DFT results

SrMgAgSn2 [#119], ε_[001] = -3%, uniaxial by AM05 (remark: doubtful) => energy relative to the unstrained cell 5.994 meV/atom
NbPtGa [#216], ε_[001] = -1%, uniaxial by MS-PBEl => energy relative to the unstrained cell 0.674 meV/atom, uniaxial stress, positive in tension -1.224 GPa
delafossite YCuO2 [#166], shear strain of +3% between the [11-20] and [1-100] directions by PET-OMat-S+D3(BJ) (machine-learned potential) => energy relative to the unstrained cell 3.042 meV/atom, shear stress 2.025 GPa
tetragonal PbTiO3, ε_[100] = -2.4%, uniaxial by MS-B86bl => energy relative to the unstrained cell 2.894 meV/atom, uniaxial stress, positive in tension -2.830 GPa